When NaBC (P63/mmc, hexagonal) is calculated with r²SCAN, the heat of formation is -0.12 eV per atom.
When BaSn2Bi (Cm) is calculated with r²SCAN, the heat of formation is -0.50 eV per atom.